Q: What does PET-OMAD-S (machine-learned potential) give for neutral aluminum on the silver site (Al_Ag) in CaYAgAl (space group F-43m, no. 216) (32-atom cell, chemical potentials of the pure elements)?
A: The E_form is -0.09 eV.

Q: What does TM give for a neutral hafnium monovacancy (V_Hf) (site 4 of 4) in ordered HfS1.25Te0.75 (space group Pm, no. 6) (24-atom cell, chemical potentials of the pure elements) (remark: doubtful: it includes the strain energy of another functional's geometry)?
A: The E_form is 4.72 eV.

Q: What does r2SCAN+rVV10 give for a neutral chlorine interstitial (Cl_i) in Na2PbMnCl6 (space group R3, no. 146) (30-atom cell, chemical potentials of the pure elements)?
A: The E_form is 0.26 eV.

Task: estimate the PBEsol result for a neutral gallium monovacancy (V_Ga) in YPt9Ga2 (space group P4/mmm, no. 123) (24-atom cell, chemical potentials of the pure elements).
Answer: E_form 2.92 eV

Task: estimate the r2SCAN+SOC result for a neutral tungsten monovacancy (V_W) (site 1 of 2) in Nb5W3 (space group P4/mmm, no. 123) (32-atom supercell, Nb-rich conditions) (remark: doubtful: it includes the strain energy of another functional's geometry).
Answer: E_form 2.66 eV

Q: What does AM05 give for a neutral Cu interstitial in RbCa2Cl5 (space group Immm) (32-atom cell, from the pure elements) (remark: doubtful: it includes the strain energy of another functional's geometry)?
A: The E_form is 3.69 eV.

Q: What does HSE06 give for a neutral silicon interstitial (Si_i) in BaPd6Si4 (space group P-6m2, no. 187) (33-atom cell, chemical potentials of the pure elements) (remark: doubtful: it includes the strain energy of another functional's geometry)?
A: The E_form is 1.78 eV.

Q: What does r2SCAN give for a neutral hydrogen interstitial defect (H_i) in Pt2B (space group Fddd, no. 70) (24-atom supercell, B-rich conditions)?
A: The E_form is 0.59 eV.

Task: estimate the SevenNet-l3i5 (machine-learned potential) result for neutral hafnium on the germanium site (Hf_Ge) in HfGe2SiO8 (space group C2/m, no. 12) (24-atom cell, chemical potentials of the pure elements).
Answer: E_form -5.03 eV

Q: What does r2SCAN give for a neutral bromine monovacancy (V_Br) in a sheet of BiSeBr (36-atom cell, chemical potentials of the pure elements)?
A: The E_form is 2.27 eV.

Task: estimate the r2SCAN result for a neutral C vacancy (next to 6 Hf) in Hf3ZrC2N2 (space group R3m) (32-atom cell, from the pure elements).
Answer: E_form 2.50 eV

Task: estimate the PET-MAD-S 1.6 (machine-learned potential) result for a neutral barium monovacancy (V_Ba) in Ba2ScSnO6 (space group Fm-3m, no. 225) (30-atom cell, chemical potentials of the pure elements).
Answer: E_form 10.52 eV

Q: What does HSE06 give for a neutral yttrium monovacancy (V_Y) (next to 3 Ge) in Y8AuGe5 (space group I-4, no. 82) (28-atom cell, chemical potentials of the pure elements) (remark: doubtful: it includes the strain energy of another functional's geometry)?
A: The E_form is 3.10 eV.

Task: estimate the LDA result for a neutral Te vacancy (site 1 of 3) in MgSn4Te5 (space group C2/m) (30-atom cell, from the pure elements).
Answer: E_form 2.17 eV

Q: What does PBEsol give for neutral gallium on the hafnium site (Ga_Hf) in Hf3Rh2NiGa3 (space group P31m, no. 157) (27-atom cell, chemical potentials of the pure elements)?
A: The E_form is 1.34 eV.

Task: estimate the PBEsol result for a neutral tellurium monovacancy (V_Te) in TeSe5 (space group C2, no. 5) (36-atom supercell, Te-rich conditions).
Answer: E_form 1.26 eV

Task: estimate the vdW-DF-cx result for a neutral calcium monovacancy (V_Ca) in Ca2HfIr3 (space group P63/mmc, no. 194) (36-atom cell, chemical potentials of the pure elements) (remark: doubtful: it includes the strain energy of another functional's geometry).
Answer: E_form 2.86 eV

Q: What does r2SCAN give for a neutral iridium monovacancy (v_Ir) in VIrCoGa (space group F-43m, no. 216) (32-atom cell, chemical potentials of the pure elements)?
A: The E_form is 2.98 eV.

Task: estimate the optPBE-vdW result for a neutral W vacancy in ZrTa2WC4 (space group I-4m2) (32-atom cell, from the pure elements).
Answer: E_form 2.32 eV

Task: estimate the r2SCAN+D3(BJ) result for a neutral selenium monovacancy (V_Se) (site 1 of 3) in ordered MoSe1.5Te0.5 (space group Pm, no. 6) (24-atom cell, chemical potentials of the pure elements).
Answer: E_form 3.36 eV

Task: estimate the LDA result for a neutral Te vacancy in CoGeTe (space group Pbca) (24-atom cell, from the pure elements) (remark: doubtful: it includes the strain energy of another functional's geometry).
Answer: E_form 3.06 eV

Task: estimate the HSE06 result for a neutral phosphorus monovacancy (V_P) (site 2 of 4) in CdAl4P4Se (space group R3m, no. 160) (40-atom cell, chemical potentials of the pure elements).
Answer: E_form 4.49 eV

Task: estimate the SevenNet-0 (machine-learned potential) result for a neutral ytterbium monovacancy (V_Yb) in YbBi2O4Cl (space group P4/mmm, no. 123) (32-atom cell, chemical potentials of the pure elements).
Answer: E_form 10.68 eV

Q: What does PET-OMat-S (machine-learned potential) give for a neutral cobalt monovacancy (V_Co) (6-fold site) in Y3Co7Ni2 (space group C2/m, no. 12) (36-atom cell, chemical potentials of the pure elements)?
A: The E_form is 1.40 eV.